Calculated properties

Mn4Co3 in R-3, (10-11) surface, ending in Mn over Mn and Co
functional: DFT (r2SCAN)
work function φ: 4.0 eV

KSi2P3 in C2/c, Cr-for-Si substitution (CrSi), site 8f at 0.22 0.44 0.63
functional: r2SCAN with HSE06 band edges
remark: further charges may be stable
transition level ε(+1/0) measured from the VBM: 0.65 eV
transition level ε(+1/0) measured down from the CBM: 1.03 eV
transition level ε(0/−1) measured from the VBM: 1.50 eV
transition level ε(0/−1) measured down from the CBM: 0.19 eV

Cd2ZnO3(110) surface in Imm2, terminated by half a layer of Cd, with O beneath, from the bulk band edges
functional: DFT (r2SCAN)
conduction band minimum below the vacuum level: 5.0 eV

HgZnSe2 in Pna21, Cr-for-Zn substitution (CrZn), in the growth that favours it most
functional: r2SCAN+rVV10 with HSE06 band edges
ΔEf(q = +2) with the Fermi energy at the VBM: 0.23 eV
ΔEf(q = +1) with the Fermi energy at the VBM: 0.45 eV
ΔEf(q = 0) with the Fermi energy at the VBM: 1.25 eV
ΔEf(q = -1) with the Fermi energy at the VBM: 2.82 eV

TiSn9O20(11-1) surface in C2/m, terminated by 5 O, with TiSn4 beneath, from the bulk band edges
functional: hybrid DFT (HSE06)
conduction band minimum below the vacuum level: 5.8 eV

BiIn2Te4(110) surface in P4/nnc, terminated by half a layer of Bi, with Te beneath, from the bulk band edges
functional: hybrid DFT (HSE06)
E_vac − E_VBM: 5.2 eV

TiNbO4(100) surface in I41md, O-terminated, with TiNbO2 beneath, from the bulk band edges
functional: hybrid DFT (HSE06)
conduction band minimum below the vacuum level: 4.3 eV

Sm3Au3Bi4 in I-43d, Bi-site vacancy (VBi), in the growth that favours it most
functional: r2SCAN+rVV10 with HSE06 band edges
formation energy ΔEf with the Fermi level at the center of the bandgap: 2.05 eV

double perovskite NaBa2OsO6(111) surface, terminated by half a layer of Na, with Ba beneath
functional: DFT (r2SCAN)
local moment on the osmium atoms nearest the surface: 0.41 μ_B

sapphire (alumina), Ge-for-Al substitution adjacent to a Hf-for-Al substitution (GeAl–HfAl)
functional: DFT (r2SCAN)
remark: some electrons of Ge_Al–Hf_Al(-4) may be the host's own; Ge_Al–Hf_Al(-4) may not be converged; the host may rearrange around Ge_Al–Hf_Al(-4)
transition level ε(−2/−4) measured from the VBM: 7.32 eV

diamond cubic silicon in Fd-3m, Bi on a lattice site adjacent to a Si vacancy (BiSi–VSi)
functional: hybrid DFT (HSE06)
transition level ε(+1/0) measured from the VBM: 0.19 eV
transition level ε(+1/0) measured down from the CBM: 0.95 eV
transition level ε(0/−1) measured from the VBM: 0.75 eV
transition level ε(0/−1) measured down from the CBM: 0.39 eV

AgPtF6(112) surface in P-1, F-terminated, with F and 4 F beneath, from the bulk band edges
functional: DFT (r2SCAN)
conduction band minimum below the vacuum level: 8.0 eV